Simulation summary

Q: What does TM give for NbSeSH (R3m) (-3% uniaxial strain along [11-20])?
A: The hole eff. mass (directional harmonic avg.) is 0.714 m₀.

Q: What does r2SCAN+D3(BJ) give for BiN2F5 (Immm) (remark: doubtful)?
A: The hole eff. mass (directional harmonic avg.) is 7.182 m₀.

Task: estimate the LDA result for Cs4CdAs2 (R-3m).
Answer: hole eff. mass (directional harmonic avg.) 0.952 m₀

Q: What does PBEsol give for the barium titanium oxide Ba3Ti2O7 (Imm2) (remark: doubtful)?
A: The hole eff. mass (directional harmonic avg.) is 6.053 m₀.

Q: What does LDA give for W3S2Se4 (P3m1) (+1.5% strain applied along the [11-20] axis)?
A: The hole eff. mass (directional harmonic avg.) is 0.909 m₀.

Task: estimate the r2SCAN+rVV10 result for C7H5As (Pc).
Answer: hole eff. mass (directional harmonic avg.) 1.533 m₀

Task: estimate the rVV10 result for C6H5FN2O2 (P21/c) (remark: doubtful).
Answer: hole eff. mass (directional harmonic avg.) 3.834 m₀

Q: What does LDA give for C7H4I2O (P21)?
A: The hole eff. mass (directional harmonic avg.) is 1.282 m₀.

Task: estimate the TASK result for the silver yttrium sulfide AgYS2 (Amm2) (remark: doubtful).
Answer: hole eff. mass (directional harmonic avg.) 1.786 m₀

Task: estimate the PBEsol result for Sn2BiScSe2S3 (Cm) (+3.6% biaxial strain in the (001) plane, other dimensions held).
Answer: hole eff. mass (directional harmonic avg.) 0.311 m₀, strain energy 22.02 meV atom⁻¹ and average in-plane stress (σxx + σyy)/2 (tensile > 0) 3.503 GPa

Q: What does PBEsol give for the magnesium molybdenum oxide Mg2MoO5 (Cmcm) (pressure: 5 GPa)?
A: The hole eff. mass (directional harmonic avg.) is 1.644 m₀.

Q: What does PBEsol give for CsRbNa2Cd2O4 (C2) (+2.4% biaxial strain in the (001) plane)?
A: The hole eff. mass (directional harmonic avg.) is 1.187 m₀, the strain energy is 4.556 meV atom⁻¹ and the average in-plane stress (σxx + σyy)/2 (tensile > 0) is 1.709 GPa.